First-principles data

Formula; Space group; System; Theory; Remark; Result
a-InGaZnO4; -; "Zn atom (bonded to 4 O; 3.81 Å from the defect) at an O vacancy holding one H (charge +1; as H on metal; the missing O was bonded to 1 In and 3 Ga; nearest metals Ga at 2.0 Å, Ga at 2.3 Å, Ga at 2.4 Å, In at 2.5 Å and Ga at 3.7 Å)"; r²SCAN; "not checked against measurements; a learned potential made the glass; without the cell's charged background, about 0.2 eV higher per unit of positive charge; with the core hole its sign may differ"; "Zn 1s BE shift (initial state only) vs. mean Zn BE of the defect-free film 0.04 eV; initial-state ΔBE(Zn 1s) vs. the same atom without the defect 0.00 eV"
reaction Cu(P(CH3)3)Cp(g) → Cu(s) + P(CH3)3(g) + 5/2 C2H2(g); -; -; RPBE//rev-vdW-DF2; this method missed its lab check, putting depositions too far uphill; "electronic energy of reaction 4.47 eV; ΔG at 200 °C with each gas at 1 bar 2.35 eV; ΔG at 300 °C with each gas at 1 bar 1.96 eV; ΔG at 400 °C with each gas at 1 bar 1.57 eV"
w-AlN(0001) capacitor with NiO2-terminated LaNiO3(001) electrodes under short-circuit boundary conditions; -; 8 cation planes thick, cubic perovskite LaNiO3 strained to fit the film, single domain; HSE06 band edges on the r2SCAN+rVV10 line-up; "this method missed its lab check; an electrode reconstructed; an interface reacted; sensitive to spin"; "electron SBH at the interface on the tail side of the polarization vector 3.38 eV; electron barrier height for polarization directed toward the interface 3.51 eV; EF − EV at the interface that the polarisation points away from 2.30 eV; p-type SBH (polarization into the interface) 2.17 eV"
amorphous multicomponent oxide with In, Ga and Zn cations in a mole ratio of 4:2:3; -; "In atom (bonded to 4 O and 1 H; to 6 O without the defect; 2.16 Å from the defect) at an O vacancy holding two H (charge +2; as one H on metal and a hydroxyl; the missing O was bonded to 4 In; nearest metals In at 2.1 Å, In at 2.3 Å, In at 2.6 Å, In at 2.6 Å and In at 3.3 Å)"; LAK on r2SCAN geometries; "such values missed their lab check, which had only other elements; a learned potential made the glass"; ¹¹⁵In C_Q 352 MHz
monoclinic ZrO2(-111) hydroxylated to 4.5 bridged OH groups/nm²; -; "C atom (in C6H17N2OZr; bonded to 2 H, N and C; one of 2 alike) of the adsorbed product of the step O-Zr(NEtMe)3* + H2O → O-Zr(NEtMe)2(OH)* + HNEtMe (earlier: Zr(NEtMe)4 binds at O-H and loses NEtMe as HNEtMe), adsorption density 0.75 nm⁻²"; HSE06 ΔSCF on r2SCAN+rVV10 geometries; "not checked against measurements; the product may have lower forms"; core-level C 1s binding-energy shift (relative to C bonded to 2 H, N and C in gaseous Zr(NEtMe)4) -0.30 eV
elementary step AlH2I* + * → AlHI* + H* on Mo(110); -; -; harmonic transition-state theory on r2SCAN+rVV10//rev-vdW-DF2; "the same calculation in rev-vdW-DF2 missed its lab check on barriers; an adsorbate has partly split"; 300 °C reverse rate constant per site at unit coverages, log10(k/s⁻¹) 12.6
Si(100)-(2×1), with one NH2 and one H on each dimer, and every NH2 on the same side of the row; -; "Hf atom (in C9H24HfN3; bonded to 3 N, and to 2 N of the surface) of the adsorbed product of the step N-H* + Hf(NEtMe)4 → N-Hf(NEtMe)3* + HNEtMe, coverage 0.85 per nm²"; r2SCAN ΔSCF on r2SCAN+rVV10 geometries; "not checked against measurements; the product may have lower forms; less sure for a transition metal in a compound"; initial-state part of the Hf 4f7/2 shift (relative to Hf bonded to 4 N in gaseous Hf(NEtMe)4) 0.26 eV
trifluoroacetylacetone (enol) adsorbed on amorphous SiO2 with 4.1 OH per nm²; -; coverage 0.69 × 10¹⁴ cm⁻², molecular state; RPBE-D3//r2SCAN+rVV10; "the same calculation in r2SCAN+rVV10 missed its lab check; one small patch, and a learned potential made the glass; the surface is metastable, as it has a lower form"; adsorption energy (negative if bound) -0.85 eV
amorphous SiCN:H dielectric whose H atomic fraction is 39% (represented by Si36N22C28H54); -; reaction Si-N + HF → Si-F + H-N of one molecule with one Si-N bond, attack on Si with 1 H, 1 N and 2 C ligands, at one bond of length 1.76 Å selected for a low TS, leaving N bridging 3 Si at 106° and 117° relative to the bond; r2SCAN on r2SCAN+rVV10 geometries; "barely checked against measurements; the glass is a bond-switching model; probably about 0.2 eV too low, to judge by coupled cluster on molecules; the highest of 2 saddles"; "reaction barrier measured from the free molecule and the empty glass -0.05 eV; energy barrier relative to the most stable pre-reaction complex at the bond 0.31 eV"
O-vacancy defect in an a-In-Ga-O film composition of In:Ga = 1:1 (atomic); -; 180-atom supercell, sample 6; HISS + transition-state theory with r2SCAN prefactors; "a learned potential made the glass; not checked against measurements"; "common logarithm of the defect's effective diffusion coefficient in cm² s⁻¹, 100 °C, EF = EC, trapping at charge 0 included -23.4; common logarithm of the defect's effective diffusion coefficient in cm² s⁻¹, 200 °C, EF = EC, trapping at charge 0 included -18.7; common logarithm of the defect's effective diffusion coefficient in cm² s⁻¹, 300 °C, EF = EC, trapping at charge 0 included -15.6; common logarithm of the defect's effective diffusion coefficient in cm² s⁻¹, 400 °C, EF = EC, trapping at charge 0 included -13.4"
the gas-phase dissociative ionization e⁻ + SiH2(PH3) → SiH(PH3) + H⁺ + 2 e⁻; -; -; ωB97M-V//ωB97X-D3(BJ); not checked against measurements; thermochemical threshold at 0 K 16.69 eV
unsupported (010) nanosheet comprising 6 cationic layers of orthorhombic Pca21-Hf0.5Zr0.5O2; -; polarization along c, alternating Hf/Zr cation planes, 2×1 cell, bare surfaces; r2SCAN+rVV10; not checked against measurements; "layer-averaged cation Bader charge (cation layer 1 from the surface, mean of top and bottom) 2.58 e; layer-averaged cation Bader charge (cation layer 2 from the surface, mean of top and bottom) 2.66 e; layer-averaged cation Bader charge (cation layer 3 from the surface, mean of top and bottom) 2.66 e"
Re; P6_3/mmc; (0001) intrinsic stacking fault with ...ABABCACA... stacking, normal strain of +3% across the plane (positive = tensile), σ⊥ held at the resulting value and its work included; r²SCAN; not checked against measurements; planar fault energy 171 mJ/m²
adsorbate-free Si0.5Ge0.5(001)-(2×1) with its in-plane lattice constrained to that of Si (−2.0%); -; "reaction SiH3CH3(g) → SiH2CH3* + H* (dissociative adsorption; SiH2CH3 goes to the Si atom and H to the Ge atom) at the two atoms of one dimer (bare Si and bare Ge), 2.36 nm² simulation cell"; transition-state theory on HSE06-D3(BJ)//r2SCAN+rVV10; "r2SCAN+rVV10 missed its lab check on barriers; one random arrangement of the alloy"; "base-10 logarithm of the rate constant (s⁻¹) at 800 °C, with the adsorbed state as the initial state 9.6; base-10 logarithm of the rate constant (s⁻¹) at 1000 °C, with the adsorbed state as the initial state 10.0"
isolated neutral Cl–Re diatomic system; -; lowest potential curve found, separated-atom asymptote set to zero; scalar-relativistic Hartree-Fock; "not checked against measurements; lacks spin-orbit coupling, which matters here"; "interatomic potential energy U(r) at r = 1.6 Å 9.122 eV; interatomic potential energy U(r) at r = 1.8 Å 2.289 eV; interatomic potential energy U(r) at r = 2 Å -1.134 eV"
amorphous multicomponent oxide with In, Ga and Zn cations in a mole ratio of 4:1:1; -; "11 O atoms (those within 4 Å of the defect) at an O vacancy (charge 0; the missing O was bonded to 4 In; nearest metals In at 1.7 Å, In at 1.9 Å, In at 2.4 Å, In at 2.7 Å and In at 3.5 Å)"; r²SCAN; "not checked against measurements; a learned potential made the glass"; site-averaged initial-state O 1s CLBE shift relative to the same sites without the defect 0.22 eV
Pt; -; tungsten–vacancy pair moving on the platinum sublattice, path: the lowest for long-range travel; RPBE; the same calculation in PBEsol missed its lab check; "migration volume (positive if pressure raises the barrier) 4.2 Å³; lowest slope of migration energy vs. tensile biaxial strain in the (111) plane among hop orientations -77 meV/%; strain derivative of the migration barrier for biaxial strain in the (111) plane (tensile positive), maximum over orientations -13 meV/%; lower limit over orientations of the slope of hopping barrier versus tensile strain, uniaxial loading along [100] -103 meV/%; maximum strain derivative of the migration barrier over orientations, uniaxial stress along [100] (tensile strain positive) 36 meV/%"
near-interface Si dangling bond backed by three N, Si3N4 on the polar faces of GaN; -; 1.0 Å into the amorphous Si3N4 from interface 2, the N face, (000-1), of GaN against Si3N4, total charge 0, reaction: Si• + H2S → Si-SH + H; RPBE; "one path at one site in one model; the bonds that change differ from those named; the end was held apart, and is no minimum; the path dips below its end; not checked against measurements"; final-state energy on the reaction path, measured from the unreacted neutral dangling bond and isolated H2S 2.54 eV
Al7BN8; Cm; sodium on the boron site, alloy with ordered site occupancies; HSE; -; "dNN(Na–N) at q = -2 2.24 Å; displacement of Na from the lattice site in charge state -2 0.15 Å"
gas-phase reaction Ru(CH2CHCHCH2)(PhEt) → Ru(CH2CHCHCH2) + PhEt; -; PhEt: ethylbenzene; CCSD(T)//PBE0-D3(BJ); not checked against measurements; ΔH_298K of reaction 338.0 kJ mol⁻¹
SiF3 adsorbed on the hydroxylated α-Al2O3 (0001) surface (15.3 bridging OH nm⁻²); -; coverage 0.73 × 10¹⁴ cm⁻², molecular state; r2SCAN+rVV10; -; "min. d(Si–O), adsorbate Si to surface O 1.96 Å; min. d(H···F), H-bond with surface O-H as the donor 2.12 Å; largest Si-F bond length change upon adsorption 0.045 Å"
yttrium replacing zirconium paired with a vacancy of oxygen at the 180-degree domain wall on (100) in polar orthorhombic (Pca21) ZrO2; -; with the tetragonal pattern reversed and the polar layers in register, charge +1, defect at (0, 0, 0) and (0.25, -0.25, -0.25) of the non-polar parent's cell, 3-fold O site, one defect per 51 Å² of wall, wall moving with oxygen crossing the cation plane; HSE06 on r2SCAN+rVV10 geometries; "not checked against measurements; the wall slides freely from some places; a well on the path isn't counted; uncorrected for its images' field, which can attract the wall"; "highest overall energy barrier for domain-wall motion past the defect in the easier direction 1.102 eV; Ea for domain-wall motion past the defect (overall, hard direction) 1.260 eV"
La-doped wurtzite Al0.67Sc0.33N with La on 16.7% of cation sites; -; (0001) epitaxial film, biaxial strain of +2%, alloy modelled by one Al24Sc16La8N48 SQS, spatially uniform P reversal passing through hexagonal BN-like layers; DFT-LDA; not checked against measurements; "polarization switching barrier 141.6 meV per formula unit; energy of the switched state relative to the initial state, with the dopant sites unchanged 7.0 meV per formula unit; c-axis spontaneous polarization, half the polarization change on switching 81.0 μC/cm2"
free-standing (110) slab of tetragonal (P42/nmc) HfO2 with 7 cation layers; -; hkl relative to a 3.6 Å × 3.6 Å × 5.2 Å cell, unpassivated, symmetry enforced; HSE06 on r2SCAN+rVV10 geometries; not checked against measurements; polymorph energy of the bulk from which the slab was cut, measured from the monoclinic (P21/c) bulk 154.7 meV per cation